Calculated properties

gaseous SiH2MeCl, name: chloro(methyl)silane
functional: ωB97X-D3(BJ)
bond angle ∠(H–Si–H): 110 deg